Simulation summary

nitrogen at the asymmetric (10 -6 -4 1)/(8 -6 -2 -9) grain boundary with 70° misorientation in hexagonal close-packed ruthenium (minimum-energy arrangement found, solute density 7.94 atoms nm⁻²) was studied in PBEsol + Landauer transport (remark: the same calculation in r2SCAN missed its lab check on pure metals' clean boundaries; the solute changed the boundary's structure; a lower structure may exist), where its solute-induced increase in specific grain boundary resistance equals 0.101 fΩ m², its RA equals 0.863 fΩ m², its mean electron reflectivity seen from the (10 -6 -4 1) grain equals 54.8 %, its mean electron reflectivity seen from the (8 -6 -2 -9) grain equals 60.3 % and its ballistic Landauer conductance per unit area equals 0.6666 ×10¹⁵ S/m².
Within r²SCAN+rVV10, charge-compensated Ca-doped tetragonal Hf₀.₅Zr₀.₅O₂ (P42/nmc) with Ca on 6.25% of cation sites and vacancies on 3.12% of O sites (epitaxial constraint: polar phase (001), biaxial strain -2%, orientation of lowest energy for this phase, 1 SQS, Hf₁₅Zr₁₅Ca₂O₆₂) (remark: the tetragonal cell is distorted, and is tetragonal only on average) is found to have an effective coordination number (ECN) of Ca of 6.7, an average bond length of Ca of 2.349 Å, an effective coordination number (ECN) of Hf of 6.6, an average bond length of Hf of 2.119 Å, an effective coordination number (ECN) of Zr of 6.8 and an average bond length of Zr of 2.148 Å.
Within TASK on r²SCAN geometries, β-Ga2O3 (C2/m) with Ti on 2.5% of the Ga sites (9.5×10²⁰ cm⁻³) (periodic array of neutral dopants, site beside 6 O, at the undoped r2SCAN lattice, no spin-orbit coupling) (remark: not checked against measurements) is found to have a mean energy of the lowest minority-spin Ti d level in the conduction band (above the valence band edge) of 6.04 eV, a bottom of the lowest minority-spin Ti d level in the conduction band (above the valence band edge) of 5.79 eV, a top of the lowest minority-spin Ti d level in the conduction band (above the valence band edge) of 6.14 eV, a filling of the lowest minority-spin Ti d level in the conduction band of 0.0 % and a share on Ti of the lowest minority-spin Ti d level in the conduction band of 77 %.
The reaction SiH2Cl2(g) → SiHCl2* + H* (dissociative adsorption; SiHCl2 goes to the Ge atom and H to the Si atom) at the two atoms of one dimer (bare Ge and bare Si) on clean Ge(001) 2×1 (2.56 nm² supercell) was studied in transition-state theory on r²SCAN+rVV10 (remark: this method missed its lab check on barriers), where its log10 of the rate in s⁻¹ per unoccupied site for gas-phase reactant at 1 Torr crossing the barrier at 300 °C equals 1.5, its log10 of the rate in s⁻¹ per unoccupied site for gas-phase reactant at 1 Torr crossing the barrier at 400 °C equals 1.5, its log10 of the rate in s⁻¹ per unoccupied site for gas-phase reactant at 1 Torr crossing the barrier at 500 °C equals 1.5, its log k (base 10, s⁻¹) referenced to the adsorbed state, T = 300 °C equals 8.4, its log k (base 10, s⁻¹) referenced to the adsorbed state, T = 400 °C equals 9.0 and its log k (base 10, s⁻¹) referenced to the adsorbed state, T = 500 °C equals 9.5.
An O atom (neighbours Ga at 1.93 Å (which has 4 O), Zn at 2.01 Å (5 O), Zn at 2.06 Å (4 O), In at 2.23 Å (6 O); 3.59 Å from the defect) at an O vacancy (charge +2; the missing O was bonded to 1 In and 3 Zn; nearest metals Zn at 2.0 Å, In at 2.2 Å, Zn at 2.4 Å, Zn at 2.7 Å and Zn at 3.3 Å) in amorphous InGaZnO₄ (a-InGaZnO₄) (convolved with a 1 eV broadening function, energies calibrated on the observed peak of ZnO) was studied in LAK with a full core hole on r²SCAN geometries (remark: not checked against measurements; a learned potential made the glass; includes a lasting rearrangement of the glass), where its σ_peak (O K-edge absorption, 1st of 4 peaks) equals 1.31 Mb, its O K-edge XAS intensity at the top of peak 2 of 4 (as a cross section) equals 0.70 Mb, its maximum cross-section of the 3rd of 4 peaks in the O K-edge absorption spectrum equals 0.56 Mb and its O K-edge XAS peak cross-section (peak 4 of 4) equals 0.40 Mb.
Within HSE06+rVV10 on r²SCAN+rVV10 geometries, single Li atom on S-deficient freestanding monolayer 1T-HfS₂, with a closest pair of S atoms removed from the top and bottom surfaces (remark: not checked against measurements) is found to have a cross-layer diffusion barrier starting at the landing site of 2.21 eV.
Within HISS, S on the O site in monoclinic HfO₂ (P2₁/c) (on O bonded to 3 Hf at 2.08 Å on average, magnetization 1 μB per cell at charge +3 and 0 μB per cell at charge +2) (remark: it has rearranged away from the named sites; one charge is never the lowest (negative U); such barriers missed their lab check, and real ones can be far lower) is found to have a Marcus barrier for electron capture in charge state +3 of 2.31 eV.
Within rev-vdW-DF2//r²SCAN+rVV10, the etch step F2(g) → 2 F (together on a further Si), with the surface's Si-Si and Si-H parted (the first reaction of F2 near the Si-Si dimer bond of (*Si)2(*SiH)SiF) on Si(100)-(2×1), with one H on each dimer atom (1.18 nm² cell) (remark: not checked against measurements; other bonds change too) is found to have a reaction energy relative to the separated reactants of -7.13 eV.
Butylamine adsorbed on amorphous Al2O3 with 7.2 OH per nm² (1.11 nm² cell) was studied in r²SCAN+rVV10 (remark: one patch of a glass that a learned potential made; the slab has a lower form), where its shortest adsorbate–surface N–Al distance (N of the adsorbate, Al of the surface) equals 2.06 Å and its net charge of the adsorbed molecule by Bader charge analysis equals 0.03 e.
Within PBE0-D3(BJ), the gas-phase reaction GeMe3(NEtMe) → GeMe3(NHMe) + C2H4 (remark: not checked against measurements) is found to have a ΔH_298K for the reaction of 90.3 kJ/mol and a ΔS of reaction at T = 298 K and p = 1 bar of 171 J/(mol K).
the aqueous [VCl₂(OH)(H₂O)₃] complex (triplet state, octahedral geometry) was studied in B3LYP-D4/C-PCM with no outer waters, where its highest ν_harm equals 3819 cm-1.
Within HSE06 (partly with r²SCAN force constants) + T-matrix and Boltzmann transport, P on O's site in MgO (Fm-3m) (charge -1, no free-carrier scattering, 1e20 defects/cm³) (remark: the same calculation in r2SCAN missed its lab check on dopants that give free carriers) is found to have a mode-averaged phonon scattering rate at 2 THz due solely to defect-induced mass disorder of 0.034 ns⁻¹, a mode-averaged phonon scattering rate at 3 THz due solely to defect-induced mass disorder of 0.18 ns⁻¹, a mode-averaged phonon scattering rate at 4 THz due solely to defect-induced mass disorder of 0.60 ns⁻¹, a mode-averaged phonon scattering rate at 6 THz due solely to defect-induced mass disorder of 3.7 ns⁻¹, a mode-averaged phonon scattering rate at 8 THz due solely to defect-induced mass disorder of 8.7 ns⁻¹ and a mode-averaged phonon scattering rate at 12 THz due solely to defect-induced mass disorder of 20 ns⁻¹.
AlB2-type MgB₂ (P6/mmm) (single-crystalline, specularity parameter p = 0, average over crystal orientations) was studied in PBEsol + a Boltzmann size-effect model (remark: not checked against measurements; its bulk resistivity comes from a calculation that missed its lab check; the phonons aren't converged), where its square-wire resistivity at 295 K and 5 nm linewidth equals 23.9 uOhm cm, its square-wire resistivity at 295 K and 10 nm linewidth equals 14.9 uOhm cm, its square-wire resistivity at 295 K and 20 nm linewidth equals 10.2 uOhm cm and its square-wire resistivity at 295 K and 50 nm linewidth equals 7.39 uOhm cm.
H elimination from cyclo[CH₂CH₂CHCHCH₂CHCHCH]* to give cyclo[CH₂CHCHCHCH₂CHCHCH]* + H* on the Si-terminated (011) face of PtSi (b < a < c) was studied in RPBE//rev-vdW-DF2 (remark: the surface itself rearranges), where its forward barrier Ea,fwd, referenced to the adsorbed reactant equals 0.80 eV.
The N recoil in hexagonal AlN (P6₃mc) (one trajectory in a 192-atom wurtzite supercell at 0 K, primary knock-on atom bound to 4 Al and given 117 eV of kinetic energy, impulse approx. 3° from [000-1] and 3° from aiming at a bonded neighbour, launch line offset 0.1 Å from the Al atom 1.9 Å ahead) was studied in r²SCAN molecular dynamics, where its PKA displacement magnitude Δr(t = 292.4 fs) equals 0.32 Å and its PKA displacement magnitude Δr(t = 437.7 fs) equals 0.75 Å.
Within LAK on r²SCAN geometries, an In atom (bonded to 5 O; 3.79 Å from the defect) at interstitial H (charge +1; as a hydroxyl; nearest metals Ga at 2.5 Å, In at 2.7 Å, Ga at 2.9 Å, Ga at 3.2 Å and In at 3.2 Å) in non-crystalline In-Ga oxide of metal composition In:Ga = 3:1 (remark: such values missed their lab check, which had only other elements; a learned potential made the glass) is found to have a quadrupole coupling constant C_Q of ¹¹⁵In of -163 MHz.
Within HSE06+rVV10 on r²SCAN+rVV10 geometries, single Cr atom on suspended single-layer 1T-PtS₂ with one V_S in the top face (remark: not checked against measurements; from below, a trap on the path costs more to leave; assumes that the spin changes freely) is found to have an Ea for penetration of the sheet from above, from the landing site of 2.49 eV and a penetration barrier from below, relative to the landing site of 2.25 eV.
An O atom (neighbours Zn at 2.03 Å (which has 4 O), Zn at 2.08 Å (4 O), In at 2.25 Å (5 O), In at 2.26 Å (6 O); 2.56 Å from the defect) at interstitial H (charge 0; as H on metal; nearest metals Zn at 1.7 Å, Zn at 2.0 Å, Zn at 2.5 Å, In at 2.6 Å and Zn at 3.0 Å) in amorphous In-Ga-Zn oxide (In:Ga:Zn = 5:1:6) was studied in LAK on r²SCAN geometries (remark: a learned potential made the glass; the structure isn't a minimum in HSE06; this form is never the stable one in HSE06), where its s-channel spin population in the atom's projector augmented-wave sphere equals 0.003 electrons and its atomic p spin population (PAW sphere) equals 0.069 electrons.
Within PBE0-D3(BJ)/SMD//B3LYP-D4, aqueous Si-O scission with H₃PO₄ as the etching species (SiF₃-OSiH₃ cluster for SiO₂) (3 additional explicit H₂O, etchant at 1 mol L⁻¹, associative reaction path) (remark: this method missed its lab check; the change with temperature is unreliable) is found to have a log₁₀(k_TST/s⁻¹) per bond (80 °C, [etchant] = 1 M) of 3.4 and a log₁₀(k_TST/s⁻¹) per bond (160 °C, [etchant] = 1 M) of 3.1.
perovskite SrTiO3 with 4 Ca for Sr in 8 formula units (one quasi-random cell, (110) film at -2% biaxial strain, space group Pm, pseudocubic axes a ≤ b) was studied in r²SCAN+rVV10 (remark: not checked against measurements; the perovskite cell's tilts and polarity may come from its cation order; for one orientation of the dopants; omits the quantum motion that keeps real SrTiO3 non-polar; includes local shifts around the defects), where its mean polar displacement Δ_Ti along a equals 0.025 Å, its average Ti polar off-centering along b equals 0.130 Å and its average polar displacement of Ti along c equals 0.000 Å.
Within PBEsol, Co-vacancy-assisted migration of Co-site In in fluorite-type CoSi₂ (path: the lowest for long-range travel) (remark: not checked against measurements) is found to have a migration barrier at a hydrostatic volumetric strain of -1.5% of 3.128 eV, a migration barrier at a hydrostatic volumetric strain of +1.5% of 2.941 eV, an Em at -2% biaxial (001) in-plane strain, most favourable orientation of 2.999 eV, an Em at +2% biaxial (001) in-plane strain, most favourable orientation of 2.936 eV, a diffusion barrier for the most favourable orientation under uniaxial [100] loading, strain -1% of 3.036 eV and a diffusion barrier for the most favourable orientation under uniaxial [100] loading, strain +1% of 2.981 eV.
an isolated pair of neutral Si and Pb atoms (lowest electronic state found, head-on collision, by centre-of-mass energy) was studied in scalar-relativistic MP2 (remark: not checked against measurements; less sure, as one determinant describes the pair poorly), where its minimum interatomic separation R_min in a collision at 1000 eV equals 0.592 Å.
SrTiO₃ (perovskite, 8 f.u. cell, 7 Hf in place of Ti) (unstressed P-1 structure, one quasi-random configuration, a ≤ b ≤ c in pseudocubic notation) was studied in r²SCAN+rVV10 (remark: not checked against measurements), where its unit-cell dimension a equals 4.050 Å, its length of lattice vector b equals 4.055 Å, its c-axis lattice constant equals 4.057 Å, its unit-cell volume per formula unit (V/Z) equals 66.64 Å3, its average cation–anion–cation bond angle between linked octahedra equals 159.1 degrees and its maximum deviation of the cell angles from 90° equals 0.1 degrees.
Ti(CH3CH(CH3)O)3(NH2) adsorbed on N/Ti-terminated TiN(100) was studied in rev-vdW-DF2, where its d(C–O) in the adsorbate equals 1.42 Å and its d(Ti–N) in the adsorbate equals 2.08 Å.